1. Cs3Ag2AcF9 (P-3m1): r²SCAN net magnetization 0.07 μB/atom
2. CsRb₂PuCl₅ (No. 71): r2SCAN+rVV10 net magnetization 0.66 μB/atom
3. Y₆Zn₂Bi (No. 71): r²SCAN net magnetization 0.00 μB/atom
4. BaNpTaO6 (P-31c): r²SCAN net magnetization 0.22 μB/atom
5. Y2MnPdO6 (P21/c): r2SCAN+U net magnetization 0.50 μB/atom
6. Ba2TaWO6 (Fm-3m): r2SCAN+U net magnetization 0.00 μB/atom
7. LiTl2UCl6 (P21/c): r2SCAN+U net magnetization 0.30 μB/atom
8. Tl₃Bi₃US₈ (No. 166): r2SCAN+rVV10 net magnetization 0.00 μB/atom
9. CeB₄ (No. 127): r²SCAN net magnetization 0.05 μB/atom
10. CaNi₅ (No. 74): r²SCAN net magnetization 0.43 μB/atom
11. AcTi₄S₈ (No. 166): r²SCAN net magnetization 0.01 μB/atom
12. Ba₃AgPdO₆ (No. 167): r²SCAN net magnetization 0.09 μB/atom
13. FeAlTiO₅ (No. 36): r2SCAN+U net magnetization 0.00 μB/atom
14. Cs₂Ag₂Ni(SCN)₆·2H₂O (No. 14): r2SCAN+rVV10 net magnetization 0.07 μB/atom
15. CrFeRh₁₄ (No. 123): r²SCAN net magnetization 0.05 μB/atom
16. ZrCr₃ (No. 166): r²SCAN net magnetization 0.65 μB/atom
17. C₁₀H₁₄MnO₁₂ (No. 15): r2SCAN+U+rVV10 net magnetization 0.14 μB/atom
18. TlUH₂Br₈ (No. 2): r2SCAN+rVV10 net magnetization 0.08 μB/atom
19. CsCd₂NpBr₈ (No. 147): r2SCAN+rVV10 net magnetization 0.33 μB/atom
20. Cr₅FeIr₆ (No. 71): r²SCAN net magnetization 0.00 μB/atom
21. Fe₂Ir₉Cu (No. 123): r²SCAN net magnetization 0.00 μB/atom
22. Ce₂Ti₂O₇ (No. 227): r2SCAN+U net magnetization 0.18 μB/atom
23. Hf₄Co₂Zn₅ (No. 10): r²SCAN net magnetization 0.00 μB/atom
24. RhRuF₆ (No. 149): r²SCAN net magnetization 0.00 μB/atom
25. Ni8PdP2 (P-1): r²SCAN net magnetization 0.00 μB/atom
26. RbTlCuCl₄ (No. 11): r2SCAN+U+rVV10 net magnetization 0.00 μB/atom
27. CaInNpCl₆ (No. 163): r2SCAN+rVV10 net magnetization 0.44 μB/atom
28. AgCrTiS₄ (No. 24): r²SCAN net magnetization 0.00 μB/atom
29. Co₃RuIr₁₂ (No. 123): r²SCAN net magnetization 0.00 μB/atom
30. CoFeRh₄S₈ (No. 216): r²SCAN net magnetization 0.07 μB/atom
31. MnSnS₃ (No. 62): r2SCAN+rVV10 net magnetization 0.60 μB/atom
32. KCaCrCl₆ (No. 163): r2SCAN+U+rVV10 net magnetization 0.33 μB/atom